[ωB97M-V/SMD//B3LYP-D4 with no outer waters] aqueous complex-formation reaction Ag(H2O)5⁺ + C2H4NO2⁻ = Ag(C2H4NO2)(H2O)3⁰ + 2 H2O, ligand, in any protonation state: glycinate (remark: this method missed its lab check; the method's mean absolute error on like measurements is 8.1 log units; a structure keeps a stray imaginary mode): decadic logarithm of the complexation constant at 25 °C = 7.0, standard free energy of reaction (ΔG°_r, 25 °C) = -40.1 kJ mol⁻¹
[r²SCAN-D4/SMD//B3LYP-D4 with 12 explicit outer waters] the aqueous equilibrium [VCl(H2O)5]²⁺ + Cl⁻ ⇌ [VCl2(H2O)4]⁺ + H2O (remark: the same calculation in ωB97M-V/SMD missed its lab check; the method's mean absolute error on like measurements is 1.9 log units): decadic logarithm of the complexation constant at 25 °C = -1.5
[r²SCAN-D4/SMD//B3LYP-D4 with 12 explicit outer waters] aqueous complexation of [Ni(C2H7NO)(H2O)4]²⁺ by C2H7NO yielding [Ni(C2H7NO)2(H2O)2]²⁺ + 2 H2O, ligand, in any protonation state: ethanolamine (remark: the same calculation in ωB97M-V/SMD missed its lab check; the method's mean absolute error on like measurements is 1.9 log units): decadic logarithm of the complexation constant at 25 °C = 3.3
[PBE0-D3(BJ)/SMD//B3LYP-D4 with no outer waters] aqueous complexation reaction [Ga(H2O)6]³⁺ + HPO4²⁻ = [Ga(H2PO4)(OH)(H2O)4]⁺ + H2O, ligand, in any protonation state: phosphate (remark: the same calculation in ωB97M-V/SMD missed its lab check; the method's mean absolute error on like measurements is 8.8 log units): decadic logarithm of the complexation constant at 25 °C = 25.2
[PBE0-D3(BJ)/SMD//B3LYP-D4 with 12 explicit outer waters] complex formation step NH3 + [Cr(NH3)(H2O)5]³⁺ ⇌ [Cr(NH3)2(H2O)4]³⁺ + H2O in aqueous medium (remark: the same calculation in ωB97M-V/SMD missed its lab check; the method's mean absolute error on like measurements is 2.2 log units): decadic logarithm of the complexation constant at 25 °C = 4.5
[ωB97M-V/C-PCM//B3LYP-D4 with no outer waters] complex formation step C2H3N3 + [Cr(H2O)6]³⁺ ⇌ [Cr(C2H3N3)(H2O)5]³⁺ + H2O in aqueous medium, ligand, in any protonation state: 1,2,4-triazole (remark: the same calculation in ωB97M-V/SMD missed its lab check): decadic logarithm of the complexation constant at 25 °C = 6.6
[LC-ωPBE-D3(BJ)/SMD//B3LYP-D4 with no outer waters] the aqueous equilibrium [TiF2(H2O)4]²⁺ + F⁻ ⇌ [TiF3(H2O)3]⁺ + H2O (remark: the same calculation in ωB97M-V/SMD missed its lab check; the method's mean absolute error on like measurements is 8.8 log units): decadic logarithm of the complexation constant at 25 °C = 30.8
[ωB97M-V/SMD//B3LYP-D4 with no outer waters] the aqueous equilibrium [Pt(H2O)4]²⁺ + C2H4NO2⁻ ⇌ [Pt(C2H4NO2)(H2O)2]⁺ + 2 H2O, ligand, in any protonation state: glycinate (remark: this method missed its lab check; the method's mean absolute error on like measurements is 8.1 log units): decadic logarithm of the complexation constant at 25 °C = 30.6, standard free energy of reaction (ΔG°_r, 25 °C) = -174.4 kJ mol⁻¹
[LC-ωPBE-D3(BJ)/SMD//B3LYP-D4 with no outer waters] the aqueous equilibrium [Zn(H2O)6]²⁺ + C3H4N2 ⇌ [Zn(C3H4N2)(H2O)5]²⁺ + H2O, ligand, in any protonation state: imidazole (remark: the same calculation in ωB97M-V/SMD missed its lab check; the method's mean absolute error on like measurements is 8.8 log units): decadic logarithm of the complexation constant at 25 °C = 3.9
[r²SCAN-D4/SMD//B3LYP-D4 with no outer waters] aqueous complexation reaction [Ru(H2O)6]³⁺ + H2P2O7²⁻ = [Ru(H2P2O7)(H2O)5]⁺ + H2O, ligand, in any protonation state: pyrophosphate (remark: the same calculation in ωB97M-V/SMD missed its lab check; the method's mean absolute error on like measurements is 8.8 log units): decadic logarithm of the complexation constant at 25 °C = 22.0
[ωB97M-V/SMD//B3LYP-D4 with 12 explicit outer waters] aqueous-phase conversion of [Al(H2O)6]³⁺ to [Al(C7H4O3)(H2O)4]⁺ by uptake of C7H4O3²⁻ and loss of 2 H2O, ligand, in any protonation state: salicylate (remark: this method missed its lab check; the method's mean absolute error on like measurements is 1.8 log units): decadic logarithm of the complexation constant at 25 °C = 16.2, standard free energy of reaction (ΔG°_r, 25 °C) = -92.8 kJ mol⁻¹
[LC-ωPBE-D3(BJ)/SMD//B3LYP-D4 with no outer waters] displacement of 2 H2O from aqueous [Ni(C3H2O4)(H2O)4] by C3H2O4²⁻ to form [Ni(C3H2O4)2(H2O)2]²⁻, ligand, in any protonation state: malonate (remark: the same calculation in ωB97M-V/SMD missed its lab check; the method's mean absolute error on like measurements is 8.8 log units): decadic logarithm of the complexation constant at 25 °C = 10.1
[r²SCAN-D4/SMD//B3LYP-D4 with 12 explicit outer waters] reaction [Ga(H2O)6]³⁺ + C5H7O2⁻ ⇌ [Ga(C5H7O2)(H2O)4]²⁺ + 2 H2O in aqueous solution, ligand, in any protonation state: acetylacetonate (remark: the same calculation in ωB97M-V/SMD missed its lab check; the method's mean absolute error on like measurements is 1.9 log units): decadic logarithm of the complexation constant at 25 °C = 11.8
[ωB97M-V/C-PCM//B3LYP-D4 with no outer waters] the aqueous equilibrium [GeF5(H2O)]⁻ + F⁻ ⇌ [GeF6]²⁻ + H2O (remark: the same calculation in ωB97M-V/SMD missed its lab check): decadic logarithm of the complexation constant at 25 °C = 16.5
[r²SCAN-D4/SMD//B3LYP-D4 with 12 explicit outer waters] HO2⁻ binding to [Ru(H2O)6]³⁺ in water (giving [Ru(HO2)(H2O)5]²⁺ + H2O), ligand, in any protonation state: peroxide (remark: the same calculation in ωB97M-V/SMD missed its lab check; the method's mean absolute error on like measurements is 1.9 log units): decadic logarithm of the complexation constant at 25 °C = 15.6
[ωB97M-V/SMD//B3LYP-D4 with 12 explicit outer waters] aqueous complex formation ([Ru(H2O)6]^2+ + C2H2N3^- = [Ru(C2H2N3)(H2O)5]^+ + H2O), ligand, in any protonation state: 1,2,4-triazole (remark: this method missed its lab check; the method's mean absolute error on like measurements is 1.8 log units; a structure keeps a stray imaginary mode): decadic logarithm of the complexation constant at 25 °C = 12.1, standard free energy of reaction (ΔG°_r, 25 °C) = -68.9 kJ mol⁻¹
[r²SCAN-D4/SMD//B3LYP-D4 with 12 explicit outer waters] aqueous complex formation ([Cd(H2O)7]^2+ + C5H7O2^- = [Cd(C5H7O2)(H2O)4]^+ + 3 H2O), ligand, in any protonation state: acetylacetonate (remark: the same calculation in ωB97M-V/SMD missed its lab check; the method's mean absolute error on like measurements is 1.9 log units): decadic logarithm of the complexation constant at 25 °C = 6.0
[PBE0-D3(BJ)/SMD//B3LYP-D4 with 12 explicit outer waters] CH2N5⁻ binding to [Fe(H2O)6]³⁺ in water (giving [Fe(CH3N5)(OH)(H2O)4]²⁺ + H2O), ligand, in any protonation state: 5-aminotetrazolate (remark: the same calculation in ωB97M-V/SMD missed its lab check; the method's mean absolute error on like measurements is 2.2 log units): decadic logarithm of the complexation constant at 25 °C = 6.5
[ωB97M-V/SMD//B3LYP-D4 with no outer waters] the aqueous equilibrium [Bi(H2O)8]³⁺ + HPO4²⁻ ⇌ [Bi(H2PO4)(OH)(H2O)4]⁺ + 3 H2O, ligand, in any protonation state: phosphate (remark: this method missed its lab check; the method's mean absolute error on like measurements is 8.1 log units): decadic logarithm of the complexation constant at 25 °C = 22.2, standard free energy of reaction (ΔG°_r, 25 °C) = -127.0 kJ mol⁻¹
[DLPNO-CCSD(T)/CBS//B3LYP-D4 plus ωB97M-V/SMD solvation with no outer waters] the aqueous equilibrium [Hg(H2O)6]²⁺ + SO4²⁻ ⇌ [Hg(SO4)(H2O)5] + H2O, ligand, in any protonation state: sulfate (remark: the same calculation in ωB97M-V/SMD missed its lab check; the method's mean absolute error on like measurements is 9.5 log units): decadic logarithm of the complexation constant at 25 °C = 12.2
[ωB97M-V/C-PCM//B3LYP-D4 with no outer waters] aqueous complexation reaction [In(H2O)6]³⁺ + C4H4O4²⁻ = [In(C4H5O4)(OH)(H2O)4]⁺ + H2O, ligand, in any protonation state: succinate (remark: the same calculation in ωB97M-V/SMD missed its lab check): decadic logarithm of the complexation constant at 25 °C = 36.3
[ωB97M-V/SMD//B3LYP-D4 with no outer waters] aqueous equilibrium [Ce(H2O)9]⁴⁺ + C2H3O2⁻ ⇌ [Ce(C2H4O2)(OH)(H2O)7]³⁺ + H2O, ligand, in any protonation state: acetate (remark: this method missed its lab check; the method's mean absolute error on like measurements is 8.1 log units): decadic logarithm of the complexation constant at 25 °C = 15.0, standard free energy of reaction (ΔG°_r, 25 °C) = -85.6 kJ mol⁻¹
[ωB97M-V/SMD//B3LYP-D4 with no outer waters] complex formation step CH4N2O + [Ga(H2O)6]³⁺ ⇌ [Ga(CH4N2O)(H2O)5]³⁺ + H2O in aqueous medium, ligand, in any protonation state: urea (remark: this method missed its lab check; the method's mean absolute error on like measurements is 8.1 log units): decadic logarithm of the complexation constant at 25 °C = 2.9, standard free energy of reaction (ΔG°_r, 25 °C) = -16.6 kJ mol⁻¹
[PBE0-D3(BJ)/SMD//B3LYP-D4 with 12 explicit outer waters] aqueous equilibrium [La(H2O)9]³⁺ + C2H4O7P2⁴⁻ ⇌ [La(C2H4O7P2)(H2O)5]⁻ + 4 H2O, ligand, in any protonation state: 1-hydroxyethane-1,1-diphosphonate (remark: the same calculation in ωB97M-V/SMD missed its lab check; the method's mean absolute error on like measurements is 2.2 log units): decadic logarithm of the complexation constant at 25 °C = 16.5
[r²SCAN-D4/SMD//B3LYP-D4 with no outer waters] the aqueous equilibrium [Sn(H2O)6]⁴⁺ + Cl⁻ ⇌ [SnCl(H2O)5]³⁺ + H2O (remark: the same calculation in ωB97M-V/SMD missed its lab check; the method's mean absolute error on like measurements is 8.8 log units): decadic logarithm of the complexation constant at 25 °C = 22.5
[LC-ωPBE-D3(BJ)/SMD//B3LYP-D4 with no outer waters] the aqueous equilibrium [Ru(H2PO4)(H2O)5]²⁺ + H2PO4⁻ ⇌ [Ru(H2PO4)2(H2O)4]⁺ + H2O, ligand, in any protonation state: phosphate (remark: the same calculation in ωB97M-V/SMD missed its lab check; the method's mean absolute error on like measurements is 8.8 log units): decadic logarithm of the complexation constant at 25 °C = 11.9
[ωB97M-V/SMD//B3LYP-D4 with no outer waters] reaction [Al(H2O)6]³⁺ + C2H3O3⁻ ⇌ [Al(C2H3O3)(H2O)4]²⁺ + 2 H2O in aqueous solution, ligand, in any protonation state: glycolate (remark: this method missed its lab check; the method's mean absolute error on like measurements is 8.1 log units): decadic logarithm of the complexation constant at 25 °C = 11.8, standard free energy of reaction (ΔG°_r, 25 °C) = -67.2 kJ mol⁻¹
[PBE0-D3(BJ)/SMD//B3LYP-D4 with no outer waters] formation of [Cu(C3H3NS)(H2O)5]²⁺ from [Cu(H2O)6]²⁺ and C3H3NS in aqueous solution with release of H2O, ligand, in any protonation state: thiazole (remark: the same calculation in ωB97M-V/SMD missed its lab check; the method's mean absolute error on like measurements is 8.8 log units): decadic logarithm of the complexation constant at 25 °C = 3.3
[PBE0-D3(BJ)/SMD//B3LYP-D4 with no outer waters] the aqueous equilibrium [Cu(H2O)4]⁺ + C6H15NO3 ⇌ [Cu(C6H15NO3)(H2O)]⁺ + 3 H2O, ligand, in any protonation state: triethanolamine (remark: the same calculation in ωB97M-V/SMD missed its lab check; the method's mean absolute error on like measurements is 8.8 log units): decadic logarithm of the complexation constant at 25 °C = 8.2
[PBE0-D3(BJ)/SMD//B3LYP-D4 with no outer waters] the aqueous equilibrium [Ni(NH2OH)(H2O)5]²⁺ + NH2OH ⇌ [Ni(NH2OH)2(H2O)4]²⁺ + H2O, ligand, in any protonation state: hydroxylamine (remark: the same calculation in ωB97M-V/SMD missed its lab check; the method's mean absolute error on like measurements is 8.8 log units): decadic logarithm of the complexation constant at 25 °C = 3.0
[PBE0-D3(BJ)/SMD//B3LYP-D4 with 12 explicit outer waters] aqueous-phase conversion of [Al(H2O)6]³⁺ to [Al(C2O4)(H2O)4]⁺ by uptake of C2O4²⁻ and loss of 2 H2O, ligand, in any protonation state: oxalate (remark: the same calculation in ωB97M-V/SMD missed its lab check; the method's mean absolute error on like measurements is 2.2 log units): decadic logarithm of the complexation constant at 25 °C = 13.2
[DLPNO-CCSD(T)/CBS//B3LYP-D4 plus ωB97M-V/SMD solvation with no outer waters] the aqueous equilibrium [Ir(NH3)3(H2O)3]³⁺ + NH3 ⇌ [Ir(NH3)4(H2O)2]³⁺ + H2O (remark: the same calculation in ωB97M-V/SMD missed its lab check; the method's mean absolute error on like measurements is 9.5 log units): decadic logarithm of the complexation constant at 25 °C = 12.6